Computed values

[r2SCAN+rVV10] HF adsorbate on the unpassivated Ta-terminated θ-TaN(0001) surface, coverage 1.12 per nm², reacted: split into F (on Ta) and H (on Ta), 1 F-H bond opened (remark: the surface is metastable, as it has a lower form): length of the shortest adsorbate-to-surface F-Ta bond = 2.17 Å, length of the shortest adsorbate-to-surface H-Ta bond = 1.99 Å